Simulation summary

CoSi<sub>2</sub> (cobalt disilicide) in C2/m, monoclinic
functional: GGA-PBEsol
ΔH<sub>f</sub>: -0.47 eV/atom
experimental value: CoSi2 (Fm-3m): formation enthalpy = -24.6 kcal/mol (298 K)

NaSr<sub>4</sub>Ta<sub>3</sub>O<sub>12</sub> in Im-3m, cubic
functional: MACE-MPA-0 (machine-learned potential)
ΔH<sub>f</sub>: -3.02 eV/atom

brookite (titania), +4.5% shear deformation between [010] and [001]
functional: DFT-LDA
electron effective mass: 1.42 m0
experimental value: unstrained TiO2 (anatase, I41/amd): electron mass = 1 m_e (single crystal)

Ti4PtCu3 in Pmm2
functional: r²SCAN
ΔH<sub>f</sub>: -0.35 eV/atom

RhLi<sub>7</sub> in Fm-3m, cubic
functional: GGA-PBEsol
ΔH<sub>f</sub>: 0.01 eV/atom

ordered Mg<sub>0.8</sub>Cd<sub>0.2</sub>Te in P3m1, trigonal
functional: GGA-PBEsol
calculated direct gap E<sub>g</sub>,dir: 1.560 eV

Pb<sub>3</sub>CdSe<sub>4</sub> in P4/mmm, tetragonal, -1% (100) biaxial strain
functional: r²SCAN
remark: doubtful: the gap is so narrow that the bands may be crossed or inverted
calculated E<sub>g</sub>: 0.04 eV

CsCuBr<sub>3</sub> (cesium copper tribromide) in P6<sub>3</sub>/mmc, hexagonal
functional: r²SCAN
magnetic moment per atom: 0.20 μB/atom

ZrSn2S6 in P-3m1
functional: rev-vdW-DF2
shear modulus (VRH average): 23.14 GPa
Young's modulus E in the Hill approximation: 57.03 GPa
C<sub>11</sub>: 126.5 GPa
C<sub>12</sub>: 30.53 GPa
C<sub>13</sub>: 11.78 GPa

Ta<sub>2</sub>Te<sub>3</sub> in C2/m, monoclinic, +1% (001) biaxial strain
functional: rev-vdW-DF2
calculated E<sub>g</sub>: 0.00 eV

Mo<sub>3</sub>Al<sub>2</sub> in P4/mbm, tetragonal
functional: SOGGA11
optical reflectance for 589 nm light: 50.40 %
index of refraction n for 589 nm light: 4.162
k (589 nm): 2.630
index of refraction n for 193 nm light: 1.636
k (193 nm): 1.600

Y<sub>4</sub>TiP<sub>5</sub> in I4/m, tetragonal
functional: rSCAN
density of electronic states g(E) within roughly 0.2 eV on either side of the Fermi level: 0.274 states/eV per atom

Zn<sub>2</sub>Pd<sub>3</sub>Pt<sub>3</sub> in Pmmm, orthorhombic
functional: AM05
density of electronic states g(E) within roughly 0.2 eV on either side of the Fermi level: 1.054 states/eV per atom

CsRbLiSb in P21/m
functional: r²SCAN
compression modulus: 13 GPa

Ba2AuN in Cmcm, -2% biaxial strain in the (001) plane
functional: r²SCAN
energy difference ΔE with respect to the unstrained lattice: 6.091 meV/atom
mean in-plane stress σ<sub>∥</sub> (positive = tensile): -1.803 GPa

Zr<sub>3</sub>Ni<sub>4</sub>Ge<sub>4</sub> in Immm, orthorhombic, +2.4% equibiaxial strain in (001), other strain components zero
functional: SevenNet-l3i5 (machine-learned potential)
energy difference ΔE with respect to the unstrained lattice: 18.09 meV/atom
mean in-plane stress σ<sub>∥</sub> (positive = tensile): 7.448 GPa

HfSiCSn in Pmm2, orthorhombic
functional: MACE-MPA-0 (machine-learned potential)
remark: without LO-TO splitting
highest phonon wavenumber at q = 0 (without LO–TO splitting): 642 cm-1

Co<sub>3</sub>PtCu<sub>3</sub> in R3m, rhombohedral
functional: SevenNet-l3i5 (machine-learned potential)
average volume per atom: 12.3 Å3/atom

Sr2Au6In in Fm-3m, at 2 GPa
functional: BLYP
density of electronic states g(E) within roughly 0.2 eV on either side of the Fermi level: 0.241 states/eV per atom

Cd<sub>2</sub>OSe in I-42d, tetragonal, at a pressure of 4 GPa
functional: HSE
calculated E<sub>g</sub>: 0.94 eV

TaW3S4Se4 in Imm2, -1.6% biaxial strain in the (010) plane
functional: r2SCAN+D3(BJ)
lattice parameter a: 3.221 angstrom
b-axis length: 25.56 angstrom
lattice parameter c: 5.573 angstrom
volumetric mass density: 8.518 g/cm^3
nearest-neighbor distance averaged over all atoms: 2.446 angstrom
distance from sulfur to the closest atom in its first coordination shell: 2.397 angstrom

ordered Mg<sub>0.25</sub>Hg<sub>0.75</sub>S<sub>0.25</sub>Te<sub>0.75</sub> in Pmm2, orthorhombic
functional: HSE
remark: doubtful
calculated E<sub>g</sub>: 0.56 eV

B<sub>4</sub>P<sub>2</sub>AsSb in P3m1, trigonal
functional: HSE
remark: doubtful: it includes the strain energy of another functional's geometry
ΔH<sub>f</sub>: -0.06 eV/atom

ordered Zn<sub>0.8</sub>Cd<sub>0.2</sub>S<sub>0.8</sub>Te<sub>0.2</sub> in I4/m, tetragonal
functional: SG4
density of electronic states g(E) within roughly 0.2 eV on either side of the Fermi level: 0.186 states/eV per atom